## YZn₂Al₂ [I4/mmm], indium atom occupying an aluminum lattice site, with 10% indium
DFT-PBEsol results
N(E) within ~0.4 eV of EF: 0.276 states/eV per atom